the yttrium gallium selenide Y2Ga2Se (C2/m) was studied in DFT (LDA), where its DOS within ~0.4 eV of EF equals 0.242 states/eV per atom.

A neutral vacancy on the N sublattice (V_N) (next to 1 Mo and 5 Ta) in tantalum molybdenum aluminum nitride Ta2MoAlN2 (P2_1/m) (calculated in a cell of 24 atoms) was studied in hybrid DFT (HSE06), where its DOS within ~0.4 eV of EF equals 0.255 states/eV per atom.

Within DFT (LDA), a neutral C-on-N antisite (C_N) (next to 6 Nb) in Ta3Nb2C2N3 (P3m1) (calculated in a cell of 40 atoms) is found to have a DOS within ~0.4 eV of EF of 0.476 states/eV per atom.

Within GFN1-xTB (tight binding), a neutral Si vacancy (site 6 of 9) in GeSi9C2 (Pmm2) (48-atom cell) is found to have a DOS within ~0.4 eV of EF of 0.168 states/eV per atom.

Within DFT (r2SCAN), intermetallic InGa3 (P4mm) is found to have a DOS within ~0.4 eV of EF of 0.367 states/eV per atom.

Within r2SCAN+D3(BJ), N substituting for O (N_O) (site 1 of 2) in paramelaconite (Cu4O3) (doped with 16.7% nitrogen) is found to have a DOS within ~0.4 eV of EF of 0.319 states/eV per atom, a spin polarisation near the Fermi level of 30.54 %, a total spin magnetic moment of the cell of 2.13 Bohr magnetons and a maximum site-projected spin moment of 0.339 Bohr magnetons.

Neutral interstitial N (N_i) in intermetallic HfPt6Ga (P4/mmm) (calculated in a cell of 32 atoms) was studied in hybrid DFT (HSE06), where its DOS within ~0.4 eV of EF equals 0.311 states/eV per atom.

A neutral N interstitial in Sc4InGaN2 (P-6m2) (32-atom cell) was studied in DFT (LDA), where its DOS within ~0.4 eV of EF equals 0.487 states/eV per atom.

Within DFT (LDA), C38-type MnAlGe is found to have a DOS within ~0.4 eV of EF of 0.614 states/eV per atom, a spin polarisation near the Fermi level of -44.07 % and a maximum site-projected spin moment of 1.666 Bohr magnetons. In experiments on MnAlGe (P4/nmm), the ordered moment is 1.7 μB (Cu2Sb type, for Mn, M(I) site).

Within DFT (r2SCAN), a neutral vacancy on the Mo sublattice (V_Mo) (next to 2 Mo, 4 Ta and 2 W) in intermetallic Ta3W3Mo2 (Amm2) (calculated in a cell of 32 atoms) is found to have a DOS within ~0.4 eV of EF of 0.655 states/eV per atom.

Within DFT-PBEsol, a neutral vacancy on the Ga sublattice (V_Ga) (site 1 of 4) in intermetallic Y2ScGa9 (P4/mmm) (calculated in a cell of 24 atoms) is found to have a DOS within ~0.4 eV of EF of 0.380 states/eV per atom.

Pt4Ni4Ge5Si3 (Cm) was studied in AM05, where its DOS within ~0.4 eV of EF equals 0.327 states/eV per atom.

Within r2SCAN+rVV10, Zr substituting for Ti (Zr_Ti) (12-fold site) in titanium gallium phosphide Ti6Ga2P (P-62m) (site fraction 1/18) is found to have a DOS within ~0.4 eV of EF of 0.864 states/eV per atom.

Within DFT-PBEsol, a neutral Au-on-Zn antisite (Au_Zn) in intermetallic Pd2AuZn (P4/mmm) (calculated in a cell of 32 atoms) is found to have a DOS within ~0.4 eV of EF of 0.310 states/eV per atom.

intermetallic CaPd2NiGa4 (R-3m) was studied in DFT-PBEsol, where its DOS within ~0.4 eV of EF equals 0.403 states/eV per atom.

Cd substituting for In (3-fold site) in Ba2AgIn2 (C2/m) (1 in 12) was studied in DFT (r2SCAN), where its DOS within ~0.4 eV of EF equals 0.548 states/eV per atom.

A neutral Rh-on-Ni antisite (Rh_Ni) in intermetallic LaNiRhSn2 (P4/nmm) (calculated in a cell of 30 atoms) was studied in DFT-PBEsol, where its DOS within ~0.4 eV of EF equals 0.563 states/eV per atom.

Mn substituting for Co (Mn_Co) in intermetallic Cr2Co (I4/mmm) (site fraction 1/9) was studied in DFT (LDA), where its DOS within ~0.4 eV of EF equals 1.040 states/eV per atom and its maximum site-projected spin moment equals 0.010 Bohr magnetons.

Within HSE12s, the hafnium tantalum carbide HfTa3C4 (Cmmm) is found to have a DOS within ~0.4 eV of EF of 0.242 states/eV per atom.

A neutral vacancy on the Mg sublattice (V_Mg) (next to 2 Bi and 10 Mg) in intermetallic Mg8Bi (I4/mmm) (calculated in a cell of 72 atoms) was studied in SG4 (remark: doubtful), where its DOS within ~0.4 eV of EF equals 0.404 states/eV per atom.

B substituting for N (B_N) in zirconium aluminum nitride Zr3AlN (Cmcm) (site fraction 1/6) was studied in DFT (r2SCAN), where its DOS within ~0.4 eV of EF equals 0.579 states/eV per atom.

B substituting for N in Ti4InBiN2 (P-6m2) (1 in 8) was studied in hybrid DFT (HSE06), where its DOS within ~0.4 eV of EF equals 0.473 states/eV per atom.

Within DFT (r2SCAN), intermetallic PtPd6Ag (P4/mmm) is found to have a DOS within ~0.4 eV of EF of 1.436 states/eV per atom.

A neutral vacancy on the Ni sublattice (v_Ni) in vanadium nickel phosphide VNiP (P-62m) (calculated in a cell of 27 atoms) was studied in optB88-vdW, where its DOS within ~0.4 eV of EF equals 0.945 states/eV per atom.

Hf3TiV2Si4Ge2 (Pmm2) was studied in optB86b-vdW, where its DOS within ~0.4 eV of EF equals 0.727 states/eV per atom.

Within optB88-vdW, intermetallic NbRh3In2 (P4/mmm) is found to have a DOS within ~0.4 eV of EF of 0.558 states/eV per atom.

Within DFT-PBEsol, Bi substituting for Sb (Bi_Sb) in platinum copper antimonide Pt6CuSb (Fm-3m) (site fraction 1/4) is found to have a DOS within ~0.4 eV of EF of 0.746 states/eV per atom.

Within DFT (r2SCAN), a neutral Ga-on-Sc antisite (Ga_Sc) in intermetallic ScHf2Ga9 (P4/mmm) (calculated in a cell of 48 atoms) is found to have a DOS within ~0.4 eV of EF of 0.346 states/eV per atom.

Within optPBE-vdW, Na substituting for Pd (Na_Pd) in kotulskite (PdTe) (site fraction 1/16) is found to have a DOS within ~0.4 eV of EF of 0.522 states/eV per atom.

La substituting for Sr (La_Sr) in SrNi2Si2N (I4/mmm) (site fraction 1/5) was studied in SOGGA11, where its DOS within ~0.4 eV of EF equals 0.377 states/eV per atom.

Within HSE12, a neutral Nb-on-Zr antisite (Nb_Zr) (next to 3 C and 3 N) in Zr4NbCN4 (R-3m) (calculated in a cell of 30 atoms) is found to have a DOS within ~0.4 eV of EF of 0.257 states/eV per atom.

intermetallic VFe2Pb3 (Cmmm) was studied in DFT-PBEsol, where its DOS within ~0.4 eV of EF equals 0.894 states/eV per atom, its spin polarisation near the Fermi level equals 8.34 % and its maximum site-projected spin moment equals 2.141 Bohr magnetons.